DFT results

We ran PBEsol on Sn2ZrPbO6 in P4/mmm (remark: doubtful: it includes the strain energy of another functional's geometry) and found that its ΔEf is -1.59 eV/atom.

We ran PBE+U on AgCoNbO4 in P4322 and found that its ΔEf is -1.90 eV/atom.

We ran revPBE on ordered Hg0.5Zn0.5S in P3m1 and found that its ΔEf is -0.46 eV/atom.

We ran PBE on HfTa2Nb2Ge5 in R3m and found that its ΔEf is -0.12 eV/atom.